Simulation summary

InB4AsSb4 (space group R3m) by AM05 (remark: doubtful: it includes the strain energy of another functional's geometry) → energy of formation 0.35 eV/atom
Co3V (space group Pm-3m) by r²SCAN → energy of formation -0.01 eV/atom
MoHfSi2C4 (space group P3m1) by rev-vdW-DF2 (remark: doubtful: it includes the strain energy of another functional's geometry) → energy of formation 0.03 eV/atom
PtTa3N (space group Pmmm) by PBEsol → energy of formation -0.71 eV/atom